Computed values

- NbI3 (space group C2/c): r2SCAN+rVV10 nearest neighbours (Nb–I) 2.82 Å
- Ba6AgBi2I3 (space group C2/m): r2SCAN+rVV10 nearest neighbours (Ba–Ag) 3.32 Å, nearest neighbours (Ba–Bi) 3.42 Å, nearest neighbours (Ba–I) 3.62 Å
- PuNCl (space group R-3m): r2SCAN+rVV10 nearest neighbours (Pu–N) 2.24 Å, nearest neighbours (Pu–Cl) 2.86 Å
- Ca5Al (space group C2/m): DFT-r2SCAN nearest neighbours (Ca–Al) 3.19 Å, nearest neighbours (Ca–Ca) 3.67 Å
- (O2)RhF5 (space group C2/m): r2SCAN+rVV10 nearest neighbours (O–O) 1.17 Å, nearest neighbours (Rh–F) 1.86 Å
- Rb3Ag2CuCl8 (space group C2/m): r2SCAN+U+rVV10 nearest neighbours (Cu–Cl) 2.23 Å, nearest neighbours (Ag–Cl) 2.35 Å, nearest neighbours (Rb–Cl) 3.13 Å
- Ba2AgP3 (space group Fmmm): r2SCAN+rVV10 nearest neighbours (P–P) 2.12 Å, nearest neighbours (Ag–P) 2.40 Å, nearest neighbours (Ba–P) 3.28 Å
- Ca5Si2Bi2 (space group Cmce): r2SCAN+rVV10 nearest neighbours (Si–Si) 2.37 Å, nearest neighbours (Ca–Si) 3.14 Å, nearest neighbours (Ca–Bi) 3.19 Å
- CaLaAg (space group I4mm): DFT-r2SCAN nearest neighbours (Ca–Ag) 3.19 Å, nearest neighbours (La–Ag) 3.25 Å
- CrAsF (space group C2/m): r2SCAN+rVV10 nearest neighbours (Cr–F) 1.98 Å, nearest neighbours (Cr–As) 2.62 Å
- CrNi4 (space group Immm): DFT-r2SCAN nearest neighbours (Ni–Ni) 2.43 Å, nearest neighbours (Cr–Cr) 2.48 Å
- Ba5P3 (space group C2/m): r2SCAN+rVV10 nearest neighbours (Ba–P) 3.15 Å
- Pu2N2F7 (space group Cmmm): r2SCAN+rVV10 nearest neighbours (N–N) 1.10 Å, nearest neighbours (Pu–F) 2.26 Å
- Ba2SrZn2 (space group Cmmm): DFT-r2SCAN nearest neighbours (Ba–Sr) 4.42 Å
- FrCuMnF6 (space group P-1): r2SCAN+U nearest neighbours (Mn–F) 1.84 Å, nearest neighbours (Cu–F) 1.87 Å, nearest neighbours (Fr–F) 3.16 Å
- Fe3RhAl4 (space group P4/mmm): DFT-r2SCAN nearest neighbours (Rh–Al) 2.55 Å, nearest neighbours (Fe–Al) 2.56 Å
- La6SiN4 (space group Cmcm): DFT-r2SCAN nearest neighbours (La–N) 2.51 Å, nearest neighbours (La–Si) 3.03 Å
- FeB-type LaSi (space group Pnma): DFT-r2SCAN nearest neighbours (Si–Si) 2.50 Å, nearest neighbours (La–Si) 3.16 Å
- Pu2N2Se (space group P63/mmc): DFT-r2SCAN nearest neighbours (Pu–N) 2.26 Å, nearest neighbours (Pu–Se) 3.04 Å
- BiNp2N2 (space group I4/mmm): DFT-r2SCAN nearest neighbours (Np–N) 2.25 Å, nearest neighbours (Bi–Np) 3.57 Å
- Y3InSe (space group Pnma): r2SCAN+rVV10 nearest neighbours (Y–Se) 2.76 Å, nearest neighbours (Y–In) 3.21 Å
- Ba5Bi2P (space group Pnma): r2SCAN+rVV10 nearest neighbours (Ba–P) 3.17 Å, nearest neighbours (Ba–Bi) 3.60 Å
- C12H16N4Na (space group C2/c): r2SCAN+rVV10 nearest neighbours (N–H) 1.01 Å, nearest neighbours (C–H) 1.08 Å, nearest neighbours (C–N) 1.35 Å, nearest neighbours (C–C) 1.37 Å, nearest neighbours (Na–N) 2.42 Å
- SrZn (space group Cmcm): DFT-r2SCAN nearest neighbours (Zn–Zn) 2.55 Å, nearest neighbours (Sr–Zn) 3.30 Å